Simulation summary

compound & space group & case & theory & remark & result \\
\hline
F_O in amorphous In-Ga-Zn-O (In:Ga:Zn = 1:2:1) & - & O site originally coordinated by two Ga (1.95, 1.98 Å), one Zn (2.03 Å) and one In (2.16 Å) & HSE06 (relaxed in HSE06) & a learned potential made the glass; not checked against measurements; one site in one model; one of its charges may have a lower form; the ion has left its site, so it's more like an interstitial near a neutral vacancy & transition level (+/-) below Ec -0.78 eV \\
H_i in a-In-Si-O (In:Si = 14:1) & - & independent structural model 6 with 152 atoms & HSE06 (relaxed in HSE06) & a learned potential made the glass; not checked against measurements; the RPA puts such levels lower in energy & conduction band minimum minus the (+1/-1) transition level from the lowest formation energy over sites in each charge state (only the hydride included for -1) -1.47 eV \\
O_i in amorphous In2O3 & - & at the position where it settles into a peroxide moiety at charge 0, one O bridging In atoms at 2.12 and 2.20 Å, the other bridging In atoms at 2.17 and 2.21 Å & HISS & a learned potential made the glass; not checked against measurements, and a related check on crystals missed; one site in one model; includes a lasting rearrangement of the glass & transition level (0/2-) below Ec 0.91 eV; transition level (0/2-) above Ev 2.09 eV \\
Ru atom occupying the B lattice site of a freestanding h-BN single layer & - & - & dielectric-dependent range-separated hybrid r²SCAN & the conduction band edge is a weakly bound state; such values missed their lab check & donor level (+/0) below Ec 6.04 eV; acceptor level (0/-) below Ec 2.46 eV \\
rhombohedral lithium niobate & R3c & B_O defect & DD-RSH-CAM & - & transition level (2+/-) below Ec 0.93 eV; transition level (-/3-) below Ec 0.62 eV \\
substitutional fluorine impurity (F_O) in an amorphous oxide of Ga and Zn in the atomic ratio 5:1 & - & at the position of a host O atom formerly bound to Ga (1.86 Å), Ga (1.86 Å) and Ga (1.95 Å) & r²SCAN & a learned potential made the glass; not checked against measurements; one site in one model; one of its charges may have a lower form & transition level (+/-) below Ec 0.00 eV \\
2H-molybdenum disulphide & - & Al_Mo defect & HSE & a lower state may be missing; not checked against measurements & double acceptor level (-/2-) below Ec 0.47 eV \\
F on O's site in amorphous InGaZnO4 & - & at an O site originally bonded to Ga at 1.83 Å, Zn at 1.93 Å, Zn at 1.96 Å & r²SCAN & a learned potential made the glass; not checked against measurements; one site in one model; one of its charges may have a lower form; the ion has left its site, so it's more like an interstitial near a neutral vacancy; includes a lasting rearrangement of the glass & transition level (+/-) below Ec -1.21 eV \\
substitutional fluorine impurity (F_O) in an amorphous oxide of In and Ga in the atomic ratio 1:1 & - & threefold O site in the pristine host, with Ga at 1.83 Å and In at 2.09 and 2.10 Å & DD-PBE0 & a learned potential made the glass; not checked against measurements; one site in one model; one of its charges may have a lower form; the ion has left its site, so it's more like an interstitial near a neutral vacancy; includes a lasting rearrangement of the glass & transition level (+/-) below Ec -0.47 eV \\
tetragonal PTO & - & P_Pb defect & HSE & the host's gap is unsure; this method missed its lab check & donor level (+/0) below Ec 0.35 eV \\
interstitial H in amorphous In-W oxide (In:W = 14:1) & - & 156-atom sample no. 5 & DD-PBE0 & a learned potential made the glass; not checked against measurements & conduction band minimum minus the (+1/-1) transition level from the lowest formation energy over sites in each charge state (only the hydride included for -1) -1.00 eV; trap depth below EC of the (+1/-1) level, with the energetically preferred site taken for each charge -0.59 eV \\
amorphous indium gallium zinc oxide (In:Ga:Zn = 1:3:2 in atomic ratio) with interstitial oxygen & - & where the defect of charge 0 is a peroxide species, first O coordinated to Ga at 1.88 Å and Zn at 2.05 Å, second to Zn at 2.13 Å and In at 2.21 Å & HSE & a learned potential made the glass; not checked against measurements, and a related check on crystals missed; the RPA puts such levels lower in energy; one site in one model; includes a lasting rearrangement of the glass & transition level (0/2-) below Ec 1.08 eV \\
V_O in a-In-Ga-Zn-O (In:Ga:Zn = 1:1:4) & - & independent structural model 4 with 156 atoms & HSE & a learned potential made the glass; not checked against measurements; the RPA puts such levels lower in energy; corrected for the glass's own relaxation & trap depth below EC of the (+2/0) level, with the energetically preferred site taken for each charge 0.03 eV \\
oxygen vacancy (V_O) in amorphous indium lanthanum oxide with In:La = 5:1 & - & site-averaged & HSE & a learned potential made the glass; not checked against measurements; the RPA puts such levels lower in energy; some of its traps are shallow in r2SCAN, and may ionise in a larger cell; at some sites another trap is over 1 eV lower & transition level (2+/0) below Ec -0.40 eV; depth of the ε(+2/0) transition level below the CBM, after any downhill hop at each charge -0.50 eV; thermodynamic +2/0 transition level measured down from the CBM, both charges on a single site -0.27 eV \\
H_i in a-In-Ge-O (In:Ge = 5:1) & - & independent structural model 5 with 155 atoms & HISS & a learned potential made the glass; not checked against measurements & conduction band minimum minus the (+1/-1) transition level from the lowest formation energy over sites in each charge state (only the hydride included for -1) -0.72 eV; trap depth below EC of the (+1/-1) level, with the energetically preferred site taken for each charge -0.42 eV \\
GeSi3 & P-4m2 & Mn_i defect, alloy with an ordered atomic arrangement & DD-RSH-CAM & a lower state may be missing; a less sure level; may be too deep; less sure for a partly filled d or f shell; this method missed its lab check & double donor level (2+/+) below Ec 0.21 eV \\
O vacancy with one H inside, in amorphous InTaO (cation ratio In:Ta = 5:1) & - & site-averaged & r²SCAN & a learned potential made the glass; not checked against measurements; the RPA puts such levels lower in energy; single trapped electrons weren't searched, and may be lower in hybrids; at some sites another trap is over 1 eV lower & transition level (+/-) below Ec -0.86 eV; depth of the ε(+1/-1) transition level below the CBM, after any downhill hop at each charge -0.97 eV \\
substitutional fluorine impurity (F_O) in an amorphous oxide of Ga and Zn in the atomic ratio 1:2 & - & O site, originally CN = 3 with r(O–Ga) = 1.86, 1.88 Å and r(O–Zn) = 1.96 Å & HSE06 (relaxed in HSE06) & a learned potential made the glass; not checked against measurements; one site in one model; one of its charges may have a lower form & transition level (+/-) below Ec -0.40 eV \\
N on O's site in amorphous In-Ga-Zn oxide (In:Ga:Zn = 5:1:6) & - & at an O site originally bonded to Ga at 1.82 Å, Zn at 1.85 Å, In at 2.06 Å & r²SCAN & a learned potential made the glass; not checked against measurements, and a related check on crystals missed; the RPA puts such levels lower in energy; one site in one model & transition level (+/-) below Ec 0.21 eV \\
monoclinic arsenic selenide & P2_1/c & Hf_As defect, 4e Wyckoff site, 3 Se neighbours, mean distance 2.42 Å & HSE & spin-orbit coupling matters here, and is left out; less sure for a partly filled d or f shell; a charge may not be stable; this method missed its lab check & triple acceptor level (2-/3-) below Ec 0.16 eV \\
V_O in a-In-Si-Zn-O (In:Si:Zn = 3:1:2) & - & averaged over 4 sites with 2 In and 1 Si around the O site & HSE & a learned potential made the glass; not checked against measurements; the RPA puts such levels lower in energy; leaves out sites that trap nothing; some of its traps are shallow in r2SCAN, and may ionise in a larger cell & transition level (2+/0) below Ec -0.62 eV; thermodynamic +2/0 transition level measured down from the CBM, both charges on a single site -0.21 eV \\
O_i in a-In-Ga-O (In:Ga = 3:1) & - & at a site where it rests at charge 0 as a peroxide ion, with O bonded to In at 2.16 Å, In at 2.25 Å, In at 2.45 Å, and O bonded to Ga at 2.01 Å, In at 2.10 Å & HSE & a learned potential made the glass; not checked against measurements, and a related check on crystals missed; a single hole may be bound too weakly; one site in one model; a lower form of another sort isn't counted & double acceptor level (-/2-) below Ec 1.40 eV; double acceptor level (-/2-) above Ev 0.83 eV \\
amorphous indium gallium zinc oxide (In:Ga:Zn = 2:1:1 in atomic ratio) with interstitial oxygen & - & site whose q = 0 relaxed structure is a peroxide, cation distances 2.01 Å (Ga) and 2.18 Å (In) for one O, 2.20, 2.21 and 2.60 Å (all In) for the other & HSE & a learned potential made the glass; not checked against measurements, and a related check on crystals missed; a single hole may be bound too weakly; one site in one model; includes a lasting rearrangement of the glass & double acceptor level (-/2-) below Ec 1.30 eV; double acceptor level (-/2-) above Ev 1.16 eV \\
orthorhombic antimony triselenide & Pnma & Ga_Sb defect, 4c Wyckoff site, 5 Se neighbors, mean distance 2.84 Å & HSE & a charge may not be stable; a lower state may be missing & transition level (0/2-) below Ec 0.17 eV \\